| formula | symmetry | method | result |
|---|---|---|---|
| monoclinic In2Mg3La | C2/m | r2SCAN | imaginary part of the dielectric constant due to interband transitions at 3 eV 12; imaginary part of the dielectric constant due to interband transitions at 5 eV 4.0 |
| monoclinic CdCuLi2F6 | C2/c | r2SCAN+U | Li–F nearest-neighbor distance 1.85 angstrom; Cu–F nearest-neighbor distance 1.89 angstrom; Cd–F nearest-neighbor distance 2.22 angstrom |
| orthorhombic AlMnSr2Te5 | Cmc21 | r2SCAN+rVV10 | resistivity–mean free path product along the worst axis 295 ×10⁻¹⁶ Ω m²; current spin polarisation P 96 % |
| tetragonal Zn2Pd2Ca | I4/mmm | r2SCAN | cell volume per atom 18.5 Å³ per atom |